Calculated properties

CH₃NCCH₂ adsorbate on Ru(101̄1) by rev-vdW-DF2 => zero-point energy change on adsorption (ΔZPE) 0.07 eV, q_ads (Bader) -0.61 e, adsorption-induced work function change at a coverage of one adsorbate per 0.93 nm² -0.72 eV, highest unscaled harmonic adsorbate frequency ω_max 3103 cm-1
krutaite (copper diselenide), r2SCAN lattice parameters and atomic positions by LAK => Sharvin conductance per unit area through the (001) plane 0.466 ×10¹⁵ S/m², Sharvin conductance per unit area through the (110) plane 0.484 ×10¹⁵ S/m², Sharvin conductance per unit area through the (111) plane 0.508 ×10¹⁵ S/m²
hydroxylated α-Al₂O₃(0001) (15.3 bridging OH/nm²), band of the bend of OH bonded to two Al and Hf (the higher in wavenumber of 2 such; 2 modes per cell) at the reacting site before the step O-HfCl3* + H2O → O-HfCl2(OH)* + HCl (earlier: HfCl4 binds at O-H and loses Cl as HCl), lateral cell size 1.4 nm² by rev-vdW-DF2 (remark: not checked against measurements) => infrared intensity I⊥ (per cell, field perpendicular to the surface plane) 71 km/mol
4H-carborundum, Hg_Si, lowest-energy structure taken separately for each charge by HSE (remark: not checked against measurements) => (-1/-2) charge transition level above the VBM at -1.5% hydrostatic volume change 1.646 eV, (-1/-2) charge transition level above the VBM at +1.5% hydrostatic volume change 1.613 eV, (-1/-2) charge transition level above the VBM at -2% biaxial strain in the (001) plane 1.656 eV, (-1/-2) charge transition level above the VBM at +2% biaxial strain in the (001) plane 1.454 eV, defect level E(-1/-2) − Ev in the most stable orientation, uniaxially stressed along [100] to -1% strain 1.613 eV, defect level E(-1/-2) − Ev in the most stable orientation, uniaxially stressed along [100] to +1% strain 1.614 eV
isolated B⁰–S⁰ atom pair, lowest electronic state found, classical scattering, repulsive part of the potential, vs. center-of-mass energy by scalar-relativistic ωB97M-V (remark: not checked against measurements) => σm at 100 eV 1.87 Å², σm at 300 eV 0.906 Å², σm at 1000 eV 0.364 Å², σm at 3000 eV 0.130 Å²
the gas-phase reaction HfCpCl3 + cyclo[CH2SiH2CH2SiH2] → Hf(CH2SiH2CH2SiH2Cl)CpCl2, second reactant: a molecular model of a carbosilane ring of two Si; surface modeled: a low-k organosilicate by PBE0-D3(BJ)//ωB97X-D3(BJ) (remark: not checked against measurements) => ΔH_rxn at 298 K -10.2 kJ mol⁻¹
osmium (Os) in P6₃/mmc, free-standing [0001] NW (diameter 1 nm), periodic cell containing 24 atoms by PBEsol on rescaled r2SCAN geometries (remark: this method missed its lab check on elements' work functions) => workfunction ϕ 4.98 eV
BuSH adsorbed on TiN(111), with a full layer of NH in the places of the next N, 1.08 intact molecules per nm² by r2SCAN+rVV10 (remark: an idealized termination) => adsorbate net charge from Bader analysis -0.01 e, adsorbate-induced work-function shift, Δφ 0.29 eV
OAc⁻ formation from gaseous HfCl₃(OAc) by electron-induced ion-pair dissociation, leaving HfCl₃⁺ by B2GP-PLYP-D3(BJ)//ωB97X-D3(BJ) (remark: not checked against measurements) => 0 K thermochemical limit for the reaction 10.34 eV
SiO₂/4H-SiC stack with (0001) and (000-1) interfaces (model 4), Si atom (bonded to 4 O at 1.59 to 1.63 Å; 4.7 Å into the amorphous SiO2 from the interface at the Si face (0001) of 4H-SiC) in a stack by r2SCAN ΔSCF on HSE06 geometries (remark: atoms' shifts narrowly missed their lab check; one small model of the interface; the frozen core made Si's shifts 12% too large in test molecules; includes this model's interface dipole) => Si 2p XPS peak shift toward higher binding energy from the average position inside the 4H-SiC 2.65 eV
interstitial molecular N₂ in amorphous In-Ga-Zn-O with In:Ga:Zn of 3:1:1, vs. gas-phase N₂, Fermi level set to the CB edge by HSE06 (relaxed in HSE06) (remark: a learned potential made the glass; not checked against measurements; without dispersion) => site-to-site spread (1σ) in formation energy next to voids for charge state 0 0.44 eV
Si0.5Ge0.5(100)-(2×1), with one H on each dimer atom, band of the Si-H stretch of SiH bonded to two Ge and Si (mixed with the Si-H stretch of SiH bonded to Ge and two Si; 2 modes per cell), 1.2 nm² cell by rev-vdW-DF2 (remark: one random arrangement of the alloy) => intensity-weighted harmonic frequency ΣI_iω_i/ΣI_i 2083 cm-1
amorphous Ga-Zn oxide (Ga:Zn = 1:2), O atom (neighbours Ga at 1.81 Å (which has 4 O), Zn at 1.97 Å (4 O), Zn at 2.00 Å (4 O); 2.54 Å from the defect) at interstitial H (charge -1; as H on metal; nearest metals Ga at 1.5 Å, Zn at 2.2 Å, Zn at 2.3 Å, Zn at 2.9 Å and Zn at 3.4 Å) by HSE06 on r2SCAN geometries (remark: such values missed their lab check; a learned potential made the glass; usually not the lowest form at this charge) => nuclear quadrupole coupling constant C_Q of ¹⁷O -4.24 MHz, η (EFG) 0.75
β-Si₃N₄(0001) with 6.0 OH and 6.0 NH per nm², after Cl-for-OH exchange at 2.0 per nm², lateral cell area of 1.50 nm² by rev-vdW-DF2//r2SCAN+rVV10 (remark: the starting surface has a lower form) => surface-modification-induced change in vacuum level relative to the electrostatic potential at the slab center -0.12 eV
amorphous In2O3, O atom (bonded to 3 In; 3.82 Å from the defect) at an O vacancy (charge +2; the missing O was bonded to 4 In; nearest metals In at 2.5 Å, In at 2.6 Å, In at 2.6 Å, In at 2.8 Å and In at 3.3 Å) by r²SCAN (remark: such values missed their lab check; a learned potential made the glass) => nuclear quadrupole coupling constant C_Q of ¹⁷O -2.07 MHz, η (EFG) 0.47
amorphous In-Ga-Zn-O (In:Ga:Zn = 2:1:3), O atom (bonded to 2 In and 2 Zn; 2.92 Å from the defect) at an O vacancy holding one H (charge +1; as H on metal; the missing O was bonded to 2 In and 2 Zn; nearest metals In at 1.9 Å, Zn at 1.9 Å, In at 2.4 Å, Zn at 2.4 Å and Zn at 3.7 Å) by LAK on r2SCAN geometries (remark: such values missed their lab check; a learned potential made the glass) => nuclear quadrupole coupling constant C_Q of ¹⁷O -3.29 MHz